Simulation summary

| formula | symmetry | case | theory | remark | result |
|---|---|---|---|---|---|
| tetragonal Cu$_6$InSn | P4/mmm | lattice parameters set to Ag$_6$InSn values | revPBE | doubtful | density of states N(E) averaged over approximately E$_F$ ± 0.2 eV 0.413 states/eV per atom |
| trigonal Co$_3$ZnSi$_5$ | P3m1 | (0001) in-plane biaxial strain of +1.2% | GFN1-xTB (tight binding) | - | E(ε) − E(0) 2.955 meV atom⁻¹; avg. in-plane stress (+ = tension) 2.595 GPa |